gamma-Ge3N4 (Fd-3m): calculated and measured properties

Density. Calculations give 6.56 g/cm³ with r2SCAN, 6.333 g/cm³ with PBE, 6.64 g/cm³ with r2SCANh, 6.523 g/cm³ with PBEsol, 6.622 g/cm³ with HSE06, 6.6 g/cm³ with r2SCAN+rVV10 and 6.638 g/cm³ with LDA. Measurements give 6.57 g/cm³ (γ, spinel).

Lattice constant a. Calculations give 8.239 Å with OFR2, 8.22 Å with AM05, 8.232 Å with PBEsol, 8.189 Å with PBE0, 8.224 Å with r2SCAN, 8.194 Å with MS2, 8.27 Å with optB86b-vdW, 8.191 Å with HSE06, 8.201 Å with r2SCAN+rVV10, 8.193 Å with r2SCAN+D4, 8.277 Å with rev-vdW-DF2, 8.314 Å with PBE, 8.184 Å with LDA and 8.184 Å with r2SCANh. Experiment gives 8.213 Å (γ, spinel).